{"compound": "non-crystalline InGaZnO₄ formed by cooling at 270 kelvin per picosecond", "system": "nearest metal to an H on metal at an O vacancy holding one H (charge -1; with two electrons trapped on metals)", "method": "HSE06 ΔSCF on r2SCAN geometries", "remark": "not checked against measurements; a learned potential made the glass; most sites may ionize in a larger cell; some sites aren't minima in HSE06; some sites include a lasting rearrangement of the glass; most sites are probably less stable than at charge +1", "1σ scatter in ΔEB(Ga 2p) over 13 sites where the atom is Ga [eV]": 0.24}
{"compound": "reaction Ru(Me-amd)* + O* → Ru(CH3NC(CH3)NCH2)* + OH* on Ru(10-15)", "system": "Me-amd: N,N'-dimethylacetamidinate", "method": "rev-vdW-DF2", "remark": "this method puts whole depositions too far uphill", "reaction energy at infinite separation of the adsorbed species [eV]": 0.11}